Computed values

Task: estimate the r2SCAN meta-GGA result for Pr6Dy9H4O15F11 (Amm2, No. 38) (remark: 4f moments left out).
Answer: net magnetic moment μ 0.00 Bohr magnetons per atom

Q: What does r2SCANh give for NiHfW3O12 (R-3, No. 148) (remark: the magnetic order is undecided)?
A: The net magnetic moment μ is 0.12 Bohr magnetons per atom.